Calculated properties

With r²SCAN, we obtain for ε-Ni3N a magnitude of the N quadrupole coupling constant of 0.218 MHz and a highest pure quadrupole resonance frequency of nitrogen of 0.164 MHz.
With r²SCAN, we obtain for monoclinic TaV2Mo8 (C2/m, monoclinic) a magnitude of the V quadrupole coupling constant of 0.351 MHz and a highest pure quadrupole resonance frequency of vanadium of 0.071 MHz.
Calculations on tetragonal SrEu2Ti2O7 (I4/mmm, tetragonal) with r²SCAN yield a magnitude of the Eu quadrupole coupling constant of 323 MHz, a highest pure quadrupole resonance frequency of europium of 96.8 MHz, an electric field gradient (EFG) V_zz at titanium nuclei of 0.99 ×10²¹ V/m², an EFG asymmetry (Ti) of 0.02, a magnitude of the Ti quadrupole coupling constant of 5.93 MHz and a highest pure quadrupole resonance frequency of titanium of 1.27 MHz.
With r²SCAN, we obtain for ZrTa8Nb2 (C2/m) a magnitude of the Nb quadrupole coupling constant of 8.08 MHz and a highest pure quadrupole resonance frequency of niobium of 1.34 MHz.
Calculations on rhombohedral HfTa2Co9 (R-3m, rhombohedral) with r²SCAN yield a magnitude of the Ta quadrupole coupling constant of 1108 MHz and a highest pure quadrupole resonance frequency of tantalum of 238 MHz.
With r²SCAN, we obtain for La2Rh3PdGe4 (P-4m2) a magnitude of the Pd quadrupole coupling constant of 88.9 MHz and a highest pure quadrupole resonance frequency of palladium of 26.7 MHz.
With r²SCAN, we obtain for TaNbFe2 (P4/mmm) a magnitude of the Nb quadrupole coupling constant of 1.66 MHz, a highest pure quadrupole resonance frequency of niobium of 0.276 MHz, an electric field gradient (EFG) V_zz at iron nuclei of 0.05 ×10²¹ V/m² and an EFG asymmetry (Fe) of 0.00.
Calculations on monoclinic MgZn2TeO6 (C2/c, monoclinic) with r²SCAN yield a magnitude of the Zn quadrupole coupling constant of 18.0 MHz, a highest pure quadrupole resonance frequency of zinc of 5.09 MHz, an electric field gradient (EFG) V_zz at tellurium nuclei of -10.8 ×10²¹ V/m² and an EFG asymmetry (Te) of 0.09.
With r²SCAN, we obtain for tetragonal RuRh4Pd (P4/mmm, tetragonal) a magnitude of the Pd quadrupole coupling constant of 29.1 MHz and a highest pure quadrupole resonance frequency of palladium of 8.74 MHz.
Calculations on orthorhombic Nb2NiB2 (Cmmm, orthorhombic) with r²SCAN yield a magnitude of the Ni quadrupole coupling constant of 13.9 MHz, a highest pure quadrupole resonance frequency of nickel of 7.11 MHz, an electric field gradient (EFG) V_zz at boron nuclei of 0.13 ×10²¹ V/m², an EFG asymmetry (B) of 0.67, a magnitude of the B quadrupole coupling constant of 0.130 MHz and a highest pure quadrupole resonance frequency of boron of 0.070 MHz.
With r²SCAN, we obtain for tetragonal Sc4CoPt3 (I4/mmm, tetragonal) a magnitude of the Co quadrupole coupling constant of 6.27 MHz and a highest pure quadrupole resonance frequency of cobalt of 1.34 MHz.
Calculations on PbCl2-type BaBrCl (Pnma) with r2SCAN+rVV10 yield a magnitude of the Br quadrupole coupling constant of 32.2 MHz, a highest pure quadrupole resonance frequency of bromine of 16.5 MHz, an electric field gradient (EFG) V_zz at chlorine nuclei of -1.11 ×10²¹ V/m², an EFG asymmetry (Cl) of 0.53, a magnitude of the Cl quadrupole coupling constant of 2.18 MHz and a highest pure quadrupole resonance frequency of chlorine of 1.14 MHz.